DFT results

We ran transition-state theory on ωB97M-V//r2SCAN+rVV10 on the reaction O-[C3H9Si]* + Si2Cl6 → O-Si(SiCl3)Cl2* + [C3H9Si]Cl at a full inhibitor layer of (dimethylamino)trimethylsilane (bound by SiMe3(NMe2) + H* → SiC3H9* + C2H7N; 0.7 per nm²) on methylated a-SiO2 slab modeling SiOCH, bearing 2.8 Si-CH3 groups and 1.4 OH groups per nm² (1.45 nm² supercell, gas pressure 10 Pa) (remark: not checked against measurements; an unconfirmed saddle; one patch of a glass that a learned potential made; the slab may have a lower form; with estimated vibrations) and found that its log10(r_net / s⁻¹) per site at 250 °C, competing reactions neglected is -18.8, its log10(r_net / s⁻¹) per site at 400 °C, competing reactions neglected is -14.9 and its log10(r_net / s⁻¹) per site at 550 °C, competing reactions neglected is -12.5.